We ran GGA-PBEsol on MoCu<sub>2</sub>B<sub>4</sub> in Immm (+2.25% uniaxial strain along [010]) and found that its density of states within about 0.2 eV of the Fermi energy is 0.557 states/eV per atom, its strain energy E<sub>s</sub> is 3.202 meV atom⁻¹ and its axial stress under uniaxial loading (tensile positive) is 5.623 GPa.

We ran r²SCAN-L on Ta<sub>4</sub>Nb<sub>3</sub>W in P4/mmm (+0.8% uniaxial strain along [100]) and found that its density of states within about 0.2 eV of the Fermi energy is 1.295 states/eV per atom.